trigonal ZrPt2Se6 (P-3m1), uniaxially strained by +2% along [1-100], zero transverse strain
functional: LDA
density of states within about 0.2 eV of the Fermi energy: 0.160 states/eV per atom